Within LAK on r2SCAN geometries, ZnO (hexagonal, P63mc) with 2.78% Ge occupancy on the Zn site (1.2×10²¹ cm⁻³) (ordered neutral dopants, r2SCAN lattice parameters of the pristine host, site symmetry 3m, spin-orbit coupling neglected) (remark: the same calculation in HSE06 missed its lab check; another form is close in energy, and other methods may prefer it; the Fermi level is uncertain) is found to have a Fermi level position above the VBM of 2.928 eV and a blue shift of the absorption edge of 1.675 eV.